Calculated properties

We ran VASP (PBEsol with hybrid band edges) on silicon alloyed with 35% germanium and grown at 700 °C with 10^20 gallium atoms per cubic centimeter and found that its base-10 logarithm of the hole concentration per cm³ is 20.00, its log10 of the compensating charge concentration in cm⁻³ is 15.54, its log₁₀(solubility/cm⁻³) is 19.61 and its μ − μ_sat is 0.166 eV.

When NaZnAlF6 (Imma, #74) (element: Na, temperature: 600, vacancies: 2) is calculated with PET-MAD, by classical dynamics (remark: an upper limit), the log₁₀ of the sodium self-diffusion coefficient (or its upper limit) from molecular dynamics with a universal machine-learning potential at 600 K with 2% of Na sites vacant is -6.40 cm²/s and the log₁₀ Na-ion conductivity (or upper bound) at 600 K with 2% Na vacancies from MD with a universal interatomic potential is -1.96 S/cm.

We ran RPBE on the (0001) face of ThPd3 (P6_3/mmc, #194) and found that its RPBE-calculated carbon adsorption energy ΔE_C* is 3.77 eV, its RPBE adsorption energy of CH3 is 1.14 eV and its DFT-RPBE adsorption energy of atomic carbon minus that of CH3 is 2.63 eV.

We ran r2SCAN+rVV10 on LiGaSnO4 (P4_122, #91) and found that its calculated band gap E_g is 3.03 eV.

We ran r2SCAN on NaF (P6_3/mmc, #194) and found that its formation energy from the elements is -2.93 eV/atom. In the lab, NaF (villiaumite, Fm-3m) shows a formation enthalpy of -576.6 kJ/mol.

We ran optB86b-vdW on defect chalcopyrite HgGa2Se4 (I-4) and found that its volume per atom is 25.9 Å³/atom.

When the Pt/2-layer ZnS/GaP(110) stack is calculated with our DFT code (LDA), the electron Schottky barrier is 1.61 eV, the log10 DOS at mid-gap is 13.38 per eV and cm², the ideal work of separation is 1.40 J/m² and the S parameter for Fermi-level pinning is 0.27.

We ran HSE06 on Cu4AuSc5O10 (R-3m, #166) and found that its volume per atom is 13.0 Å³/atom.

When the Cd PKA in InP (ε = −2.5%) is calculated with PBEsol with the dimer method, the E_a (return) is 0.516 eV.

We ran HSE06 on LiErO2 (I41/amd) (remark: 4f levels left out) and found that its calculated band gap E_g is 6.01 eV.

When Rb2CdF4 (I4/mmm, #139) is calculated with HSE06, the calculated band gap E_g is 5.89 eV.

We ran HSE06 on CoTaTe2 (P2_1/c, #14) and found that its calculated band gap E_g is 0.10 eV.

We ran our DFT code (PBE) on Au/Pt(111) with an interlayer of Cu and found that its min. ΔE_ex with the 2nd layer is 0.68 eV, its deviation of OH above the scaling line is 0.03 eV, its overpotential η of oxygen reduction is 0.840 V and its dissolution potential U_diss is 1.69 V.

When CdTe doped to 10^16.65 cm⁻³ with phosphorus and grown at 800 °C in 10^0 bar of hydrogen with the anion chemical potential a fraction 0.2 of the way from the anion-poor to the anion-rich limit is calculated with VASP (PBEsol with hybrid band edges), the base-10 logarithm of the hole concentration per cm³ is 16.57, the acceptor binding energy is 0.0498 eV, the log₁₀(solubility/cm⁻³) is 18.49 and the μ − μ_sat is -0.665 eV.

We ran our DFT code (r2SCAN, Freysoldt) on fourfold-coordinated vacancy adjacent to Ti and La in Y2O3 at Δμ(O) = −4 eV and found that its thermal ionization energy of the first trapped electron is 2.16 eV, its first-electron relaxation energy is 1.02 eV, its defect correlation energy U is 0.612 eV and its binding energy is 0.614 eV.

When the (111) surface of Ca2AuSi (Amm2) is calculated with r2SCAN, the surface energy σ is 0.76 J/m².